First-principles data

Crystal & Symmetry & System & Functional & Remark & Result \\
\hline
CuPb4Se4S4 & R3m & (0001)-plane biaxial strain: +2.4% & PET-MAD-S 1.6 (machine-learned potential) & - & volume 27 Å³/atom \\
ordered K0.4Na0.6Br & I4/mmm & - & PBE & doubtful & hole mass (harmonic mean over directions) 1.615 m_e \\